crystal & space group & method & result \\
\hline
MnPdPt2 & I4/mmm & DFT (r2SCAN) & Mn–Pd nearest-neighbor distance 2.75 Å; nearest-neighbour Pt–Pt distance 2.75 Å \\
ScIr2Al & Fm-3m & DFT (r2SCAN) & Ir–Al nearest-neighbor distance 2.68 Å; Sc–Ir nearest-neighbor distance 2.68 Å \\
Ca4Ga3 & R-3m & DFT (r2SCAN) & Ca–Ga nearest-neighbor distance 3.13 Å \\
BaAc2TiN4 & Cmcm & DFT (r2SCAN) & Ti–N nearest-neighbor distance 1.87 Å; Ac–N nearest-neighbor distance 2.59 Å; Ba–N nearest-neighbor distance 2.97 Å \\
ordered ScIn0.2Ga0.8 & P4/mmm & DFT (r2SCAN) & Sc–Ga nearest-neighbor distance 2.89 Å; Sc–In nearest-neighbor distance 3.09 Å \\
CaIrAl & Pbcm & DFT (r2SCAN) & Ir–Al nearest-neighbor distance 2.46 Å; Ca–Ir nearest-neighbor distance 2.99 Å \\
Zn3B7O13F & R3c & DFT (r2SCAN) & B–O nearest-neighbor distance 1.37 Å; Zn–O nearest-neighbor distance 2.02 Å; Zn–F nearest-neighbor distance 2.13 Å \\
Ba4As2IBr & P2/m & r²SCAN+rVV10 & Ba–As nearest-neighbor distance 3.23 Å; Ba–Br nearest-neighbor distance 3.58 Å; Ba–I nearest-neighbor distance 3.61 Å \\
RaCa6O(PO4)4 & R-3m & DFT (r2SCAN) & P–O nearest-neighbor distance 1.53 Å; Ca–O nearest-neighbor distance 2.36 Å; Ra–O nearest-neighbor distance 2.84 Å \\
CsSmGeS4 & P2_12_12_1 & r²SCAN+rVV10 & Ge–S nearest-neighbor distance 2.18 Å; Sm–S nearest-neighbor distance 2.83 Å; Cs–S nearest-neighbor distance 3.41 Å \\
zirconium monogermanide & Cmcm & DFT (r2SCAN) & nearest-neighbour Ge–Ge distance 2.63 Å; Zr–Ge nearest-neighbor distance 2.74 Å \\
Nb2RuB2 & P4/mbm & DFT (r2SCAN) & nearest-neighbour B–B distance 1.88 Å; Ru–B nearest-neighbor distance 2.36 Å; Nb–B nearest-neighbor distance 2.45 Å \\
Tl2Hg3S4 & C2/c & r²SCAN+rVV10 & Hg–S nearest-neighbor distance 2.36 Å; Tl–S nearest-neighbor distance 2.94 Å \\
K2Pd2NpSe4 & C2/m & r²SCAN+rVV10 & Pd–Se nearest-neighbor distance 2.49 Å; Np–Se nearest-neighbor distance 2.84 Å; K–Se nearest-neighbor distance 3.32 Å \\
Li3PaO4 & I4/mmm & DFT (r2SCAN) & Pa–O nearest-neighbor distance 2.04 Å; Li–O nearest-neighbor distance 2.10 Å \\
C2H7NO2S & P2_1/c & r²SCAN+rVV10 & H–N nearest-neighbor distance 1.02 Å; C–H nearest-neighbor distance 1.09 Å; O–S nearest-neighbor distance 1.44 Å \\